Computed values

HCl(ads) → Cl(ads) + H(ads) on Mo(110) with 8.0 Cl atoms per nm² preadsorbed, supercell area of 1.12 nm² by rev-vdW-DF2 (remark: this method missed its lab check on clean surfaces' barriers; the layer rearranges into a higher form than its reference, and a lower one may exist; any barrier to entering the layer is left out; the saddle is mainly another motion than the bond's breaking) -> transition-state energy referenced to the vapour-phase reactant 0.21 eV
the reaction BH3* → BH2* + H* on Ru(0001) precovered with 5.9 Cl per nm², 1.02 nm² cell by rev-vdW-DF2 (remark: this method missed its lab check on clean surfaces' barriers; any barrier to entering the layer is left out) -> transition-state energy referenced to the vapour-phase reactant -2.00 eV
the reaction SiCl3OH* → SiCl2OH* + Cl* on Si-terminated tetragonal WSi2(112) by RPBE//rev-vdW-DF2 -> transition-state energy referenced to the vapour-phase reactant 0.91 eV
the reaction Ir(EtCp)(cod)* → Ir(cyclo[C(CHCH3)CHCHCHCH])(cod)* + H* on Ir(111) precovered with 7.4 O per nm², 1.61 nm² cell, cod: 1,5-cyclooctadiene by RPBE//rev-vdW-DF2 -> transition-state energy referenced to the vapour-phase reactant 1.67 eV
loss of one H atom from adsorbed CH3CCH to the surface, forming CH2CCH* and H*, on Al-terminated RuAl(100) by r2SCAN+rVV10//rev-vdW-DF2 (remark: the same calculation in rev-vdW-DF2 missed its lab check) -> transition-state energy referenced to the vapour-phase reactant -0.01 eV
reaction Al(CH2CHCH2)(N(CH3)2)2* → Al(CH2CHCH2)(N(CH3)2)* + N(CH3)2* on Al/Co-terminated CoAl(110) by optB88-vdW//rev-vdW-DF2 (remark: the same calculation in rev-vdW-DF2 missed its lab check) -> transition-state energy referenced to the vapour-phase reactant -2.66 eV
the reaction MoCl5* → MoCl4* + Cl* on Si-terminated tetragonal MoSi2(112) precovered with 16.9 Si per nm², 1.24 nm² cell by rev-vdW-DF2 (remark: this method missed its lab check on clean surfaces' barriers; the layer has a lower arrangement that the search missed; the surface itself rearranges; counts from the reactant's rearranged layer; the top may be too high, as its layer is in a higher form than the reactant's) -> transition-state energy referenced to the vapour-phase reactant -2.64 eV, transition-state destabilization relative to the clean surface, both energies referenced to the gas (positive = less stable) 0.76 eV
Al(CH3CH(CH2)CH3)2(Me-amd)* → Al(CH3CH(CH2)CH3)2* + Me-amd* on the Al/Ni-terminated NiAl(110) surface, Me-amd: N,N'-dimethylacetamidinate by RPBE//rev-vdW-DF2 -> transition-state energy referenced to the vapour-phase reactant 0.90 eV
the reaction cyclo[CH(SiH3)CHCHCHCH]* → (Cp)* + SiH3* on Si-terminated MnP-type RhSi(011) (axes b < a < c) by optB88-vdW//rev-vdW-DF2 (remark: the same calculation in rev-vdW-DF2 missed its lab check; it probably has a faster way to split; only an estimate, as no saddle converged) -> transition-state energy referenced to the vapour-phase reactant -1.28 eV
surface reaction Al(CH3)2Cl(a) → Al(CH3)2(a) + Cl(a) on the Al termination of θ-CuAl2(001) in the presence of preadsorbed Cu (21.9 atoms per nm²), supercell area of 1.46 nm² by optB88-vdW//rev-vdW-DF2 (remark: the same calculation in rev-vdW-DF2 missed its lab check on clean surfaces' barriers; the layer has a lower arrangement that the search missed; the barrier may be too high, as the path starts above the reactants' lowest state; the surface itself rearranges; counts from the reactant's rearranged layer; the top may be too high, as its layer is in a higher form than the reactant's; the layer is metastable) -> transition-state energy referenced to the vapour-phase reactant -0.67 eV, transition-state destabilization relative to the clean surface, both energies referenced to the gas (positive = less stable) 0.30 eV
the reaction Rh(acac)(cod)* → Rh(CH3C(O)CHC(CH2)O)(cod)* + H* on Rh(111) precovered with 3.8 NH per nm², 1.57 nm² cell, acac: acetylacetonate, cod: 1,5-cyclooctadiene by r2SCAN+rVV10//rev-vdW-DF2 (remark: the same calculation in rev-vdW-DF2 missed its lab check on clean surfaces' barriers; the barrier may be too high, as the path starts above the reactants' lowest state; any barrier to entering the layer is left out; the slab's lower magnetic state isn't used) -> transition-state energy referenced to the vapour-phase reactant -1.92 eV
the reaction SiBr3N(CH3)2* → SiBr2N(CH3)2* + Br* on Si-terminated C54-TiSi2(111) by RPBE//rev-vdW-DF2 -> transition-state energy referenced to the vapour-phase reactant 1.08 eV
AlH(CH3)2* dissociation to AlH(CH3)* and CH3* on Al–Sc-terminated Al3Sc(111) with an adlayer of 16.4 Al atoms nm⁻², supercell area of 1.16 nm² by r2SCAN+rVV10//rev-vdW-DF2 (remark: the same calculation in rev-vdW-DF2 missed its lab check on clean surfaces' barriers; the surface itself rearranges; counts from the reactant's rearranged layer) -> transition-state energy referenced to the vapour-phase reactant -1.21 eV, transition-state destabilization relative to the clean surface, both energies referenced to the gas (positive = less stable) 0.07 eV
decomposition of CH3NH2* to CH3NH* and H* on the Sc/Si-terminated (010) surface of ScSi indexed with c < a < b by RPBE//rev-vdW-DF2 -> transition-state energy referenced to the vapour-phase reactant 0.53 eV
the reaction C2H6* → C2H5* + H* on Cu(111) by RPBE//rev-vdW-DF2 -> transition-state energy referenced to the vapour-phase reactant 1.93 eV
reaction H2O* → OH* + H* on Si-terminated CoSi2(111) precovered with 5.4 SiCl per nm², supercell area of 1.12 nm² by RPBE//rev-vdW-DF2 (remark: any barrier to entering the layer is left out) -> transition-state energy referenced to the vapour-phase reactant 0.44 eV
SiF2I2_ads → SiF2I_ads + I_ads step on the Ru/Si-terminated surface of CsCl-type RuSi(110) by rev-vdW-DF2 (remark: this method missed its lab check; it probably has a faster way to split) -> transition-state energy referenced to the vapour-phase reactant -0.69 eV
Si2Cl6* → 2 SiCl3* on Co/Si-terminated CoSi(100) by RPBE//rev-vdW-DF2 -> transition-state energy referenced to the vapour-phase reactant 0.61 eV